DFT results

At the revTPSS level, PZT 50/50 (P4mm, tetragonal) (remark: doubtful: it includes the strain energy of another functional's geometry) shows a structural energy difference relative to the Pmm2 form of -9.68 meV/atom.
At the rev-vdW-DF2 level, Ge2BiSbS5 (R3m) (+1.6% uniaxial strain along [0001]) shows a lattice parameter a of 3.856 Å, a lattice parameter c of 49.65 Å, a density of 4.956 g/cc, a mean nearest-neighbour distance of 2.643 Å, a shortest S–neighbor distance in the first coordination shell of 2.526 Å and a d_max from S to its first coordination shell of 3.004 Å.
At the PBE level, CuAu-ordered AlGaAs2 (P-4m2, tetragonal) shows a lowest zone-center optical phonon frequency (negative if imaginary) of 87.43 cm⁻¹.
At the r2SCAN level, silver perrhenate (I41/a, tetragonal) (+3.6% (100) biaxial strain) shows a lattice parameter c of 11.96 Å, a density of 6.920 g/cc, a mean nearest-neighbour distance of 1.880 Å, a shortest Ag–neighbor distance in the first coordination shell of 2.529 Å, a d_max from Ag to its first coordination shell of 2.695 Å and an εzz (z normal to the (100) plane) of -3.665 %. In the lab, unstrained AgReO4 (I41/a) shows a density of 6.933 g/cm³. In the lab, unstrained AgReO4 (scheelite type, I41/a) shows c = 11.81 Å.
According to PET-OMat-S (machine-learned potential), Fe9NiPtPd (Pm, monoclinic) has a K0 of 142 GPa.
According to r2SCAN, Sn2MnO4 (Fd-3m) has a largest local spin magnetic moment μ_spin of 4.470 μB.
At the LDA level, Al3SbAs2 (P3m1, trigonal) (shear strain of +6.75% between the [11-20] and [1-100] directions) shows a total energy per atom referenced to zero strain of 14.43 meV/atom and a σ_shear of 2.817 GPa.
At the MACE-MPA-0 (machine-learned potential) level, Sn2Pb3Si3 (P3m1, trigonal) (remark: without LO-TO splitting) shows a top zone-centre optical mode of 269 cm⁻¹.
According to LDA, Cs2Pt3S2Se2 (Fmm2, orthorhombic) (ε_[100] = +1.5%, uniaxial) has a directionally averaged hole effective mass (harmonic mean) of 1.091 mₑ.
At the PBE level, Mo2SSe3 (P-3m1, trigonal) shows a theoretical band gap of 0.40 eV.
According to r2SCAN, YSc2InN4 (R3m, rhombohedral) (+1.5% (0001) biaxial strain) has an electron effective mass of 0.46 mₑ.
At the PET-OMat-S (machine-learned potential) level, Ni4CuAl3 (P4/mmm) shows a G_Hill of 43.58 GPa, an E_Hill of 120.1 GPa, a C11 of 194.9 GPa, a C12 of 139.5 GPa, a C13 of 161.4 GPa and a C33 of 163.8 GPa.
At the SCAN level, a sheet of antimony sulfide (both in-plane lattice constants changed by -0.5%) shows a theoretical direct gap Eg,dir of 1.200 eV.
At the LDA level, LiIn3 (Pm-3m) shows a lowest zone-center optical phonon frequency (negative if imaginary) of 65.63 cm⁻¹.
According to PET-OMat-S (machine-learned potential), CuSn4 (I4/mmm, tetragonal) has a formation energy from the elements of 0.08 eV atom⁻¹.
At the PBE level, IrNiCu (Fmm2, orthorhombic) (remark: doubtful) shows a total magnetic moment per atom of 0.26 μ_B/atom.
According to GFN1-xTB (tight binding), HfTi3O8 (C222) (remark: doubtful) has an electron effective mass of 1.19 mₑ.
At the PBE level, Sc3CuS3Te2 (P-62m, hexagonal) shows an average volume per atom of 33.1 Å³/atom.
At the PBEsol level, GeTeO4 (Cmmm, orthorhombic) shows a formation energy from the elements of -1.24 eV atom⁻¹.
At the LDA level, VSnS4 (P3m1, trigonal) (ferromagnetic (0001) planes stacked antiferromagnetically) shows a total magnetic moment per atom of 0.00 μ_B/atom.
At the vdW-DF-cx level, Be5Zn (P6/mmm, hexagonal) (remark: doubtful: the result may have an error that comes from the set-up or the analysis; without LO-TO splitting) shows a top zone-centre optical mode of 940 cm⁻¹.
According to optB88-vdW, TaGeSi (Fdd2) has a formation energy from the elements of -0.13 eV atom⁻¹.
At the PBE level, CoNiCu (P3m1, trigonal) (+1.5% (10-10) biaxial strain) shows a density of electronic states g(E) within roughly 0.2 eV on either side of the Fermi level of 1.023 states/eV per atom, an avg. Fermi velocity vF of 3.123 10⁵ m/s, a spin polarization near the Fermi level of -66.22 % and a largest local spin magnetic moment μ_spin of 1.618 μB.
At the PBE level, Cu2GaScSe4 (I-4) shows an electron effective mass of 0.77 mₑ.
According to LDA, SiGe2N4 (P21/m, monoclinic) (+1.5% (001) biaxial strain, out-of-plane dimension fixed) has a theoretical direct gap Eg,dir of 2.691 eV.
According to PBE, yttrium scandate (P2/m, monoclinic) (-1% (001) biaxial strain) has a lattice parameter a of 5.744 Å, a cell length b of 3.551 Å, a lattice parameter c of 6.135 Å, a density of 4.827 g/cc, a mean nearest-neighbour distance of 2.151 Å and a shortest O–neighbor distance in the first coordination shell of 2.028 Å. Experiment gives unstrained YScO3 (perovskite, Pnma) a density of 4.931 g/cm³ (from unit-cell volume).
According to PBEsol, inverse perovskite Ba3PbO (Pm-3m, cubic) has a lattice parameter a of 5.427 Å, a density of 6.598 g/cc and a mean nearest-neighbour distance of 2.938 Å. As measured, Ba3PbO (Pm-3m) has a = 5.459 Å (antiperovskite).
At the PBE level, Ni7AuIn4 (P-6m2) (at 8 GPa) shows a density of electronic states g(E) within roughly 0.4 eV on either side of the Fermi level of 0.640 states/eV per atom.
At the SevenNet-l3i5 (machine-learned potential) level, BaSc4Si3 (P4/mmm, tetragonal) shows a formation energy from the elements of -0.49 eV atom⁻¹.
According to rev-vdW-DF2, ZrTiS3Se (P3m1, trigonal) (ε_[11-20] = +1%, uniaxial) has a density of electronic states g(E) within roughly 0.2 eV on either side of the Fermi level of 0.196 states/eV per atom, a total energy per atom referenced to zero strain of 0.688 meV/atom and an applied uniaxial stress (σ > 0 for tension) of 1.137 GPa.
At the PBE level, Sn3GeO8 (Cmmm, orthorhombic) (uniaxial [001] strain of -3%, laterally clamped) shows a directionally averaged hole effective mass (harmonic mean) of 1.485 mₑ, a total energy per atom referenced to zero strain of 14.86 meV/atom and an applied uniaxial stress (σ > 0 for tension) of -13.46 GPa.
At the PBE level, cubic perovskite KBiO3 (Pm-3m) shows a formation energy from the elements of -1.06 eV atom⁻¹.